{"formula": "KNb2S4", "sg": "Imm2", "xc": "r²SCAN", "volume [Å³/atom]": 22.8}
{"formula": "hexagonal Ni2Si3", "sg": "#194", "xc": "r²SCAN", "shear modulus [GPa]": 72, "Young's modulus [GPa]": 189}
{"formula": "NbTcAl", "sg": "P4/nmm", "xc": "r²SCAN", "phonon-limited resistivity at 300 K [μΩ cm]": 16.4}
{"formula": "cubic Zn", "sg": "#225", "case": "no spin", "xc": "r²SCAN", "density [g/cm³]": 7.57, "cohesive energy [eV/atom]": 1.43, "states at Fermi level [per eV per atom]": 0.29, "experiment": "Zn (P63/mmc): cohesive energy 31 kcal/mol (heat of atomization at 300 K); Zn (hcp, P63/mmc): density 7.14 g/cm³ (293 K)"}
{"formula": "hexagonal GeP3Rh6Sc", "sg": "#174", "xc": "r²SCAN", "net magnetic moment [μB/atom]": 0.00}
{"formula": "Sc2SbP", "sg": "P63/mmc", "xc": "r2SCAN+rVV10", "shear modulus [GPa]": 52, "Young's modulus [GPa]": 130}
{"formula": "orthorhombic Cu2MgS4Si", "sg": "#31", "xc": "r2SCAN+rVV10 with the gap of HSE06, with independent particles", "highest principal long-wave refractive index": 2.42, "energy of the single oscillator that stands for its dispersion [eV]": 6.5}
{"formula": "rhombohedral MgSb2Te4", "sg": "#166", "xc": "HSE06", "calculated band gap [eV]": 0.77}
{"formula": "L12 MnNi3", "sg": "Pm-3m", "case": "(111) surface", "xc": "r²SCAN", "work function [eV]": 4.67}
{"formula": "Zr5CuBi3", "sg": "P63/mcm", "xc": "r2SCAN+rVV10", "density [g/cm³]": 9.75, "energy above competing phases [meV/atom]": -70, "cohesive energy [eV/atom]": 5.12, "states at Fermi level [per eV per atom]": 0.49}
{"formula": "YAsP4", "sg": "P21/m", "xc": "r²SCAN", "volume [Å³/atom]": 21.1}
{"formula": "cubic ordered In0.75Ga0.25Sb", "sg": "#215", "case": "temperature: 300", "xc": "HSE06", "share of the heat-carrying phonons' scattering that is by four-phonon collisions at 300 K by the Boltzmann equation in HSE06 [%]": 17.6, "free path beyond which half of the heat is carried at 300 K by the Boltzmann equation in HSE06 [nm]": 210.9}